Simulation summary

compound & case & functional & remark & result \\
\hline
NH3 adsorbed on bare θ-TaN(0001), ending in Ta & coverage 1.12 per nm², intact & RPA@PBEsol//r2SCAN+rVV10 & not checked against measurements; the surface is metastable, as it has a lower form & adsorption energy (negative if bound) -1.17 eV \\
180° domain wall on (010) in polar orthorhombic (Pca21) HfO$_{2}$ & with the tetragonal pattern reversed and the polar layers in register, which is locally Pbca, strained across the polar axis by 0% along a and -1.5% along b & HSE06 on r2SCAN+rVV10 geometries & not checked against measurements & wall energy -34.5 mJ/m²; barrier for the whole wall to move one step (with oxygen crossing the cation plane) 250.3 mJ/m² \\